Simulation summary

a Si vacancy near the interface of SiO2 on Si(001) (model 3), 4.9 Å into the Si from interface 1, at a site bonded to 4 Si / HSE06 hybrid DFT (remark: one site in one model; a nearby site is lower; a lower state of another sort isn't counted; this method missed its lab check; includes rebonding) / charge transition level above the Si VBM for -1 → -2, at the fixed geometry of the initial charge state 1.33 eV / E_relax after vertical transition (-1 → -2) 0.51 eV / charge transition level above the Si VBM for -2 → -1, at the fixed geometry of the initial charge state 0.82 eV / E_relax after vertical transition (-2 → -1) -0.01 eV / mass-weighted distortion ΔQ (-1/-2) 6.1 amu^½ Å
silicon vacancy (V_Si) in the vicinity of the Si(001)-Si3N4 interface, d = 2.5 Å into Si from interface 1, 4 bonded Si neighbours / HSE06 hybrid DFT (remark: one site in one model; includes a wider rearrangement of the stack; the carrier is trapped on other atoms nearby; its rebonding leaves an atom further out short of a bond; not converged with the cell's size; this method missed its lab check; includes rebonding) / charge transition level above the Si VBM for 0 → -1, at the fixed geometry of the initial charge state 1.43 eV / E_relax after vertical transition (0 → -1) 0.78 eV / mass-weighted distortion ΔQ (0/-1) 5.9 amu^½ Å
O vacancy near the interface of HfO2/SiO2 on Si(110), in SiO2 (amorphous), 0.8 Å away from its boundary with the upper (110) side of the Si slab, interface no. 1, site with 2-fold silicon coordination / HSE06 hybrid DFT (remark: one site in one model; one charge is only metastable; this method missed its lab check) / charge transition level above the Si VBM for +2 → +1, at the fixed geometry of the initial charge state 0.15 eV / E_relax after vertical transition (+2 → +1) 0.22 eV / mass-weighted distortion ΔQ (+2/+1) 2.6 amu^½ Å
interstitial H near the interfaces of Hf0.5Zr0.5O2 over SiO2 on Si(001), in amorphous SiO2, 0.7 Å from interface 1 (SiO2 on the top Si(001) surface), bonded to 2 Si for q = +1 and 1 Si for q = -1 / HSE06 hybrid DFT (remark: one site in one model; a metastable level; its rebonding leaves an atom further out short of a bond; its depth differs with its charge; this method missed its lab check; includes rebonding) / charge transition level above the Si VBM for 0 → +1, at the fixed geometry of the initial charge state 0.13 eV / E_relax after vertical transition (0 → +1) 0.66 eV / mass-weighted distortion ΔQ (+1/0) 8.9 amu^½ Å
interstitial H near the Si(001)/HfO2 interface, within amorphous HfO2, 0.6 Å from interface 2 (Si (001), lower face, against HfO2), bonding to 1 O for Q = +1 and to 1 Si for Q = -1 / HSE06 hybrid DFT (remark: one site in one model; one charge is only metastable; this method missed its lab check; includes rebonding) / charge transition level above the Si VBM for 0 → -1, at the fixed geometry of the initial charge state 0.37 eV / E_relax after vertical transition (0 → -1) 0.45 eV / mass-weighted distortion ΔQ (0/-1) 3.8 amu^½ Å